Formula & Space group & Case & Functional & Calculated VBM–CBM gap [eV] & measured \\
\hline
HgZnSe2 & Cm & - & evGW@r²SCAN & 0.89 & - \\
intermetallic MgPt$_6$Al & P4/mmm, no. 123 & - & HSE06 hybrid DFT & 0.00 & - \\
MgCd$_3$S$_4$ (magnesium cadmium sulfide) & P$\bar{4}$3m, no. 215 & - & DFT (PBEsol) & 1.55 & - \\
Sn$_2$GeSi$_5$ & Pmm2, no. 25 & - & r2SCAN meta-GGA & 0.28 & - \\
niobium gallium carbide MAX phase & P6$_3$/mmc, no. 194 & - & WC & 0.00 & - \\
Pd3Mg2In & P-3m1 & - & HSEsol & 0.00 & - \\
ScRuCo2C & P4/mmm & - & DFT (PBEsol) & 0.00 & - \\
carbon ditelluride & R$\bar{3}$c, no. 167 & - & HSE06+D3(BJ) & 1.13 & - \\
ordered In$_{0.25}$Ga$_{0.25}$Al$_{0.5}$N & Amm2 & -0.5% biaxial strain in the (001) plane & HSE06 hybrid DFT & 2.90 & - \\
MgCdSi$_2$Sb$_4$ & I$\bar{4}$, no. 82 & - & DFT-LDA & 0.74 & - \\
MoSi2-type Au$_2$Al & - & - & WC & 0.00 & Au2Al (phase not stated): band gap = 0 eV (metallic, no gap) \\
calcium orthostannate & Imma, no. 74 & - & PBE0 & 4.46 & Ca2SnO4 (Pbam): band gap = 5.05 eV \\